First-principles data

* (OH + H)/Si(100)-(2×1) (one pair per dimer, all OH on one side of the row), surface Si atom (bonded to O and 2 Si, and to O of the adsorbate; 1.4 Å below the adsorbate-free surface's top heavy atom) beside reacted benzaldehyde (inserted into a surface Si-Si bond), coverage 0.85 per nm²: HSE06 ΔSCF on r2SCAN+rVV10 geometries (remark: its lab check passed, but had no case like this; other products may be lower) core-level Si 2p3/2 binding energy (from the vacuum level of the adsorbate-free surface, calibrated to one measured line) 105.32 eV, core-level Si 2p3/2 binding-energy shift (relative to the substrate's own line) 1.64 eV
* (101) face of alpha-cristobalite SiO2 carrying 4.9 hydroxyls per square nanometre as single silanols, Si atom (in H3OSi; bonded to 2 H and O, and to O of the surface) of the adsorbed product of the step O-SiH2I* + H2O → O-SiH2(OH)* + HI (earlier: SiH2I2 binds at O-H and loses I as HI), coverage 0.61 per nm²: HSE06 ΔSCF on r2SCAN+rVV10 geometries (remark: its lab check passed, but had no case like this; the product may have lower forms) core-level Si 2p3/2 binding energy (from the vacuum level of the adsorbate-free surface, calibrated to one measured line) 107.87 eV, core-level Si 2p3/2 binding-energy shift (relative to the substrate's own line) -0.82 eV